Computed values

Within r2SCAN+rVV10, the (100) surface of RbB5O6(OH)4·2H2O (space group Aea2) (ending in H over O, O (out of O2H), OH (out of O2H), B, B and O) is found to have an outer atoms move out from slab middle (H) of -0.05 Å.

the Fe$_6$ScGe$_6$(0001) surface (space group P6/mmm) (a half layer of Ge termination above Ge) was studied in r2SCAN, where its outer atoms move out from slab middle (Ge) equals 0.10 Å.

Within r2SCAN, the (001) surface of CuWO3F2 (space group P21/m) (ending in half a plane of Cu over 2 F) is found to have an outer atoms move out from slab middle (Cu) of -1.41 Å.

Within r2SCAN, the ordered Ga$_{0.75}$Al$_{0.25}$P(001) surface (space group I$\bar{4}$2m) (a half layer of Ga termination above 2 P) is found to have an outer atoms move out from slab middle (Ga) of -1.09 Å.